Simulation summary

compound, case, functional, remark, "total energy difference, heaped or upright configuration minus flat-lying configuration [eV]"
a 4-atom W cluster on bare rutile TiO2(110), unreacted with the surface, HSE06+D3(BJ)//r2SCAN+rVV10, the same calculation in r2SCAN+rVV10 missed its lab check; the program warned about an electronic state; depends on the slab's thickness, 0.30
"cluster of 2 In atoms on pristine, unpassivated wurtzite ZnO(10-10)", prior to any reaction with the substrate, r2SCAN+rVV10, "this method missed its lab check; the heaped form may be barely stable, or a saddle", 1.28
"5-atom Nb cluster on hydroxylated α-Al2O3(0001), with 15.3 bridging OH per nm²", prior to any reaction with the substrate, r2SCAN+rVV10, this method missed its lab check; may include a change of the surface itself; rests on an intact structure that is metastable against reacting with the surface, -2.20
supported 5-atom Sb cluster on hydroxylated m-HfO2(-111) bearing 2.3 terminal and 2.3 bridging OH groups per square nanometre, prior to any reaction with the substrate, r2SCAN+rVV10, this method missed its lab check, -1.58